Simulation summary

| compound | symmetry | case | theory | remark | result |
|---|---|---|---|---|---|
| ordered Hf₀.₆Zr₀.₄N | R-3m, No. 166 | neutral Zr vacancy (V(Zr)), 30-site supercell | DFT-PBE | - | mean density of states in a window of roughly ±0.4 eV centred on EF 0.269 states/eV per atom |
| Mg₄H₂O₅ | P-3m1, No. 164 | two-dimensional (2D) nanosheet, number of layers: 2 | PBE+D3(BJ) | doubtful | CBM depth below vacuum 0.99 eV |